Cd4BeSe5 (I-4) / r²SCAN+rVV10 / calculated density 5.54 g/cm3 / decomposition energy (negative if stable) 15 meV/atom / cohesive energy (E_coh) 3.03 eV atom⁻¹
Na₂LaGe₄ (Immm) / DFT-r2SCAN / calculated density 4.68 g/cm3 / decomposition energy (negative if stable) 22 meV/atom / cohesive energy (E_coh) 3.51 eV atom⁻¹ / density of states at the Fermi level 0.36 per eV per atom
palladium selenate (C2/c) / DFT-r2SCAN / calculated density 4.49 g/cm3 / decomposition energy (negative if stable) 77 meV/atom / cohesive energy (E_coh) 3.55 eV atom⁻¹
magnesite (magnesium carbonate) / r²SCAN+rVV10 / calculated density 3.05 g/cm3 / decomposition energy (negative if stable) -178 meV/atom / cohesive energy (E_coh) 5.87 eV atom⁻¹; vs expt.: density 3 g/cm³ (magnesite, 288 to 293 K), cohesive energy 2707.7 kJ/mol (298 K)